Simulation summary

r2SCAN+rVV10 gives a free-standing (100) nanosheet of β-Ga₂O₃ (C2/m) containing 6 layers of cations (indexed on a 12.2 × 3.0 × 5.8 Å cell, bare) (remark: not checked against measurements) a mean bond distance from surface O to its 3 nearest-neighbor cations of 1.95 angstrom and a Bader partial charge averaged over surface oxygen atoms bridging 3 cations of -1.27 e.
rev-vdW-DF2 gives Cu(hfac)(vtms) adsorbed on Al-terminated θ-CuAl2(001) precovered with 21.9 Cu per nm² (1.83 nm² cell, hfac: hexafluoroacetylacetonate, vtms: vinyltrimethylsilane, SiC5H12) (remark: this method missed its lab check on clean surfaces; the surface itself rearranges; the layer rearranges into a lower form than its reference; it may split as it lands; the layer is metastable; it binds differently on the clean surface) a shift in adsorption energy vs. the clean surface (positive if weaker) of 1.26 eV.
transition-state theory on optB88-vdW//r2SCAN+rVV10 predicts that the reaction O-H* + HfCl4 → O-HfCl3* + HCl on amorphous Si₂N₂O with surface coverages of 1.7 nm⁻² for NH₂, 3.4 nm⁻² for OH and 3.4 nm⁻² for NH (1.18 nm² cell, gas at 10 Pa) (remark: not checked against measurements; its edge-sharing tetrahedra may be unusually reactive; one patch of a glass that a learned potential made; the adsorbed by-product has given its proton to another atom; the slab has a lower form) has an Arrhenius activation energy for desorption of the gaseous product at 250 °C of 0.57 eV and a base-10 logarithm of the product desorption rate constant in s⁻¹ at 250 °C of 10.7.
r2SCAN+rVV10 predicts that perovskite-type SrTiO₃ with 2 La and 1 vacancy, both on the Sr sublattice, per 4 formula units (lowest arrangement found, stress-free, space group Amm2) (remark: not checked against measurements) has a fractional contribution of oxygen to the valence band edge of 0.97, a Ti contribution to the conduction band minimum of 0.91 and an O contribution to the conduction band minimum of 0.06.
scalar-relativistic r2SCAN gives the Mn + Bi system (two neutral atoms in free space) (lowest electronic state found, relative to the separate atoms) (remark: not checked against measurements; lacks spin-orbit coupling, which matters here) an interaction energy at a separation of 1.6 Å of 16.15 eV, an interaction energy at a separation of 1.8 Å of 6.242 eV, an interaction energy at a separation of 2 Å of 1.575 eV, an interaction energy at a separation of 2.2 Å of -0.391 eV and an interaction energy at a separation of 2.4 Å of -1.078 eV.
RPBE on r2SCAN+rVV10 geometries gives one Cu atom adsorbed on free-standing monolayer h-BN with a six-atom (one-ring) hole whose 6 rim atoms are each capped by one H (remark: not checked against measurements) a penetration barrier through the sheet from the landing site of 0.57 eV.
RPBE//rev-vdW-DF2 gives SiF₄ on the Si-terminated (111) surface of C54-phase TiSi₂ (remark: the same calculation in rev-vdW-DF2 missed its lab check) an adsorption energy ΔE_ads (exothermic negative) of 0.08 eV and a formation energy referenced to gas-phase HF, SiH₄ and H₂ of -4.55 eV.
PBEsol on rescaled r2SCAN geometries predicts that a F interstitial defect (Fᵢ) in TaSi₂ in P6₂22 (most stable site, F taken from HF with release of H2) (remark: not checked against measurements) has a solution energy E_sol excluding zero-point energy of 3.85 eV and a heat of solution with the ZPE correction calculated in r2SCAN of 3.81 eV.
rev-vdW-DF2 predicts that the reaction Ni(PF3)* → Ni* + PF3* on Ni-terminated δ-Ni2Si(100) (axes b < a < c) (remark: this method missed its lab check) has a transition-state energy relative to the adsorbed reactant of 0.66 eV.
PBE0-D3(BJ)//ωB97X-D3(BJ) gives the gas-phase dissociative electron attachment e⁻ + GeH(OMe) → Ge(OMe) + H⁻ (remark: not checked against measurements) a thermodynamic threshold (T = 0 K) of 2.21 eV.
HSE06 gives Ba₃Al₂Ge₂ in Immm (r2SCAN structure, axes a < b < c) an a-axis ρ₀λ figure of merit in the constant-mean-free-path approximation of 25.8 ×10⁻¹⁶ Ω m², a ρλ along the b axis at constant λ of 42.1 ×10⁻¹⁶ Ω m², a resistivity–mean free path product for transport along c, constant-λ approximation of 477 ×10⁻¹⁶ Ω m² and a resistivity scaling figure of merit ρλ (constant-λ approximation, from orientation-averaged σ) of 46.4 ×10⁻¹⁶ Ω m².
RPBE on rescaled r2SCAN geometries predicts that phosphorus trapped by the silicon vacancy in NiSi in Pnma (P next to 6 Ni and 2 Si, including the vacancy's formation, P taken from P2 gas, removed Si referred to the pure element) (remark: not checked against measurements) has a solution energy E_sol excluding zero-point energy of -0.41 eV and a heat of solution with the ZPE correction calculated in r2SCAN of -0.38 eV.
r2SCAN + a Boltzmann size-effect model predicts that cubic Laves phase Al₂La ((001) top surface, current along [110], single crystal with fully diffuse surfaces) (remark: not checked against measurements; its bulk resistivity comes from a calculation that missed its lab check) has a resistivity of a 5 nm wide square wire at 295 K of 83.9 uOhm cm, a resistivity of a 10 nm wide square wire at 295 K of 67.1 uOhm cm and a resistivity of a 20 nm wide square wire at 295 K of 58.9 uOhm cm.
r2SCAN+rVV10 predicts that H2O adsorbed on a full inhibitor layer of methanesulfonic acid (bound by MeSO3H + OH* → CH3SO3* + H2O; 4.2 per nm²) on amorphous HfO₂ with 6.7 OH/nm² (1.19 nm² cell) (remark: one patch of a glass that a learned potential made) has a Δμ per cell on adsorption (positive for positive end outward) of 0.00 e Å, a ΔE_ZPE of adsorption of 0.11 eV and a harmonic entropy change of adsorption, ΔS_ads(250 °C, 1 bar) of -154 J/(mol K).
transition-state theory on r2SCAN+rVV10 predicts that one N2 molecule in amorphous SiO₂ network averaging 1/6 OH group per Si atom (model stoichiometry Si₃₆O₇₅H₆) (remark: not checked against measurements; the glass is a bond-switching model; uncertain by an order of magnitude or more; a real film may be far more permeable; in some cells the top is approximate, as no saddle converged, or the barrier is only a lower bound for its path) has a log10 permeability in mol/(m s Pa) at 25 °C (dilute-gas limit, median of 5 cells) of -28.3, a log10 permeability in mol/(m s Pa) at 200 °C (dilute-gas limit, median of 5 cells) of -23.3 and a log10 permeability in mol/(m s Pa) at 400 °C (dilute-gas limit, median of 5 cells) of -20.6.
PBEsol on r2SCAN geometries gives one impact of a neutral 25 eV Ar atom on rearranged form of amorphous SiO2 with F (incident along the normal, on a line that passes 0.81 Å from F at the top and 1.47 Å from Si 1.3 Å below the top, slab at 0 K) (remark: not checked against measurements; one trajectory, not a mean; a learned potential made the glass) a ΔE from the pre-impact slab and free projectile to the relaxed slab and everything that left it, at rest of 2.65 eV.
ωB97M-V/SMD//B3LYP-D4 gives the second intermediate in the aqueous cleavage of the Si-N bond of Si(NHSiH3)3-NH2 (a cluster model of silicon nitride) by water (helped by acetic acid) (3 further explicit waters, etchant at 1 mol/L, associative path; at this point: adduct) a WBI(Si–N_leaving) of 0.35, an IAO net charge q(Si) of the central atom of 1.72 e, an IAO atomic charge on the departing N atom of -0.77 e and a Wiberg index of the Si–O bond just formed of 0.68.
PBE0-D3(BJ)/SMD//B3LYP-D4 predicts that the aqueous oxidation of the Si-H bond of SiH(GeH3)F-H (a cluster model of SiGe) by H2O2 (3 further explicit waters, etchant at 1 mol/L, multistep oxidation) (remark: this method missed its lab check; the change with temperature is unreliable) has a decadic logarithm of the Eyring–Polanyi rate per bond in s⁻¹ at 80 °C with etchant at 1 mol dm⁻³ of -2.0.
DLPNO-CCSD(T)/CBS//B3LYP-D4 plus ωB97M-V/SMD solvation predicts that the H₂O₂ + Ge(SiH₃)₃(SiH₂OH) reaction yielding H₂O + Ge(SiH₃)₃(OSiH₂OH) in water (undissociated molecules at 1 mol/L in pure water, no explicit solvent) (remark: checked against only a few measurements) has a change in Gibbs energy on reaction at 25 °C of -437.4 kJ mol⁻¹.
RPBE gives the asymmetric 8.2° tilt grain boundary about [0001], (1 -2 1 0)/(3 -8 5 0) in hcp Ru (remark: not checked against measurements; a lower structure may exist) a grain boundary energy of 1.33 J/m^2.
ωB97M-V/C-PCM//B3LYP-D4 predicts that the aqueous cleavage of the Si-Si bond of Si(OH)3-SiH3 (a cluster model of silicon) by HF2⁻ (4 further explicit waters, etchant at 1 mol/L, associative path) (remark: this method missed its lab check) has a Gibbs energy change ΔG for forming the prereaction complex from the separated reactants at 25 °C of 1.8 kJ mol⁻¹, a Gibbs free energy of the first transition state (Si-F bond formation) relative to the separated reactants at 25 °C of 45.2 kJ mol⁻¹, a ΔG_IM relative to the sum of the isolated reactants (adduct intermediate, T = 25 °C) of 20.1 kJ mol⁻¹, a second transition-state free energy at 25 °C for silicon–silicon bond cleavage with 3 hydrogen transfers, referenced to infinitely separated reactants of 43.5 kJ mol⁻¹ and a product-complex free energy at 25 °C, referenced to the free reactants of -118.7 kJ mol⁻¹.
r2SCAN gives interstitial F at the Σ11 (113)[1-10] symmetric tilt grain boundary in L12 Al3Sc (0.9 solute atoms per nm²) a shortest fluorine-aluminum distance of 1.80 angstrom, a shortest fluorine-scandium distance of 2.05 angstrom, a q_Bader(F solute) of -0.98 e and a segregation-induced normal expansion of the grain boundary, relative to the undecorated boundary of 0.08 angstrom.
HSE06 ΔSCF on r2SCAN+rVV10 geometries gives a C atom (bonded to 3 H and Si; one of 3 alike) of intact adsorbed SiHMe3 on p(2×2) asymmetric-dimer reconstruction of clean Si(100) (coverage 0.85 per nm²) (remark: not checked against measurements) a core-level C 1s binding-energy shift (relative to C bonded to 3 H and Si in gaseous SiHMe3) of -0.37 eV.
DD-PBE0 on HSE06 geometries predicts that an O interstitial defect paired with a H interstitial defect (Oᵢ–Hᵢ) in β-Si₃N₄ (charge 0, spin 1/2, about C1 symmetry, nucleus: Si with 4 N at 1.71 to 1.75 Å, 2.94 Å from the atom with the most spin) (remark: this charge is never the stable one) has an atomic spin population (Voronoi partitioning) of 0.002 electrons.